Formula, Theory, Remark, Log10 of the desorption rate constant in s⁻¹ (200 °C), Log10 of the desorption rate constant in s⁻¹ (300 °C), Log10 of the desorption rate constant in s⁻¹ (400 °C)
AlH(CH3)2 adsorbed on Al/Cu-terminated η2-CuAl(001) (axes b < c < a), detailed balance with unit sticking on rev-vdW-DF2, this method missed its lab check on binding energies, 0.3, 3.4, 5.5